{"compound": "zinc-blende ZnS", "space_group": "#216", "system": "V_S-Cl_S complex, charge state +1", "method": "r2SCAN meta-GGA", "remark": "such values missed their lab check, which had only other elements", "initial-state Zn 2p binding-energy shift from the perfect crystal (one atom 4.2 Å from the defect's centre) [eV]": 0.56, "initial-state Zn 2p binding-energy shift from the perfect crystal (one atom 4.5 Å from the defect's centre) [eV]": 0.91, "initial-state S 2p binding-energy shift from the perfect crystal (mean over 2 atoms 4.9 Å from the defect's centre) [eV]": 0.30, "initial-state S 2p binding-energy shift from the perfect crystal (one atom 5.1 Å from the defect's centre) [eV]": 0.47}